First-principles data

Compound	Space group	Case	Method	Remark	Result
TiAl	P4/mmm	L10 structure, in compression along [001], other stresses relaxed	r²SCAN	-	true compressive stress at 0.8% compression 1.03 GPa; true compressive stress at 2% compression 2.50 GPa; true compressive stress at 4% compression 4.43 GPa; true compressive stress at 6% compression 6.00 GPa; true compressive stress at 8% compression 7.57 GPa; true compressive stress at 10% compression 8.93 GPa
cubic AlAs	F-43m	compressive loading in the [111] direction, uniaxial stress state	GGA-PBEsol	past the first instability in r2SCAN	true compressive stress at 20% compression 18.9 GPa; true compressive stress at 21.1% compression 18.9 GPa; true compressive stress at 22% compression 18.7 GPa; true compressive stress at 23% compression 18.5 GPa; true compressive stress at 24% compression 17.7 GPa
cubic Al3Sc	Pm-3m	Cu3Au-type (L1_2) structure, compressive loading along [110], other stress components fully relaxed	RPBE	-	true compressive stress at 0.8% compression 1.38 GPa; true compressive stress at 2% compression 3.60 GPa; true compressive stress at 4% compression 7.77 GPa; true compressive stress at 6% compression 13.0 GPa; true compressive stress at 8% compression 19.3 GPa; true compressive stress at 10% compression 26.4 GPa
tetragonal TaAl3	I4/mmm	D0₂₂, [110] uniaxial compression, all other stress components zero	r²SCAN	-	true compressive stress at 0.8% compression 2.65 GPa; true compressive stress at 2% compression 7.01 GPa; true compressive stress at 4% compression 15.3 GPa; true compressive stress at 6% compression 25.2 GPa; true compressive stress at 8% compression 36.7 GPa; true compressive stress at 10% compression 50.2 GPa